Calculated properties

| Compound | Space group | Case | Method | Result |
|---|---|---|---|---|
| Ca6ZnAl | I4/mmm | - | DFT-PBEsol | lowest optical phonon at the zone centre (negative if imaginary) 51.69 cm⁻¹ |
| O6 Sc1 Sr2 Zr1 (010) surface | P2_1/c | slab thickness = 8.7 Å | DFT-HSE06 | density of states within about 0.2 eV of the Fermi level 0.585 states/eV per atom |
| F3 In1 Tl1 (110) surface | C2/m | slab thickness = 16.7 Å | HSEsol | ionization potential 6.35 eV |
| CsRbBr2F2 | I4mm | (100) surface, 8.3 Å film | r2SCAN+D3(BJ) | electron affinity 2.93 eV |